Calculated properties

optB88-vdW//r²SCAN+rVV10 run on amorphous SiO2 surface with an OH density of 4.1 nm⁻², reaction O-H* + HfCpCl3 → O-Hf(C5H5)Cl2* + HCl (HfCpCl3 = trichloro(cyclopentadienyl)hafnium) at a full inhibitor layer of (dimethylamino)trimethylsilane (bound by SiMe3(NMe2) + H* → SiC3H9* + C2H7N; 2.8 per nm²), less one molecule per cell,, 1.45 nm² surface unit cell (remark: not checked against measurements; one patch of a glass that a learned potential made; the slab has a lower form) finished: saddle-point energy relative to the isolated reactants = -0.18 eV, activation barrier relative to the adsorbed state = 0.79 eV, increase in TS energy caused by the inhibitor, relative to the uninhibited surface, each at its best site = 0.37 eV, energy change of reaction from isolated reactants to adsorbed products = -0.39 eV, overall energy change of reaction from isolated reactants to isolated products = -0.14 eV